[PBE] monoclinic TiSnS₄ (C2/m): N(E) within ~0.4 eV of E_F = 0.210 states/eV per atom
[LAK] defect chalcopyrite ZnGa₂S₄, neutral zinc vacancy, supercell size: 35 atoms, reference: pure elements (remark: doubtful: it includes the strain energy of another functional's geometry): energy of formation = 4.6 eV
[LDA] Cu2Al3 (P-3m1), (10-10) surface, 10.8 Å film: surface energy per unit area = 1.7 J/m²
[r2SCAN] tetragonal ThGeO₄ (I4₁/amd): elastic constant C44 = 55.35 GPa, Poisson's ratio (Voigt–Reuss–Hill average) = 0.350, polycrystalline longitudinal sound velocity = 5.861 km/s, polycrystalline transverse sound velocity = 2.815 km/s, Debye temperature (elastic) = 387.4 K
[vdW-DF2] orthorhombic SiGe (Pmma), (001) facet, 11.2-Å-thick slab passivated with hydrogen: valence band maximum below the vacuum level = 5.2 eV
[PBEsol] monoclinic RuNiGe₂ (P2₁), (100) facet, 4.8 Å slab: N(E) within ~0.2 eV of E_F = 0.450 states/eV per atom
[PBE+D3(BJ)] rhombohedral GaGeTe (R3̄m), two-dimensional structure, number of layers: 2: electron affinity χ = 4.1 eV
[PBE0@PBE] Ga2AlP2As (Cm), (010) surface, 7.8 Å film: electron affinity χ = 3.6 eV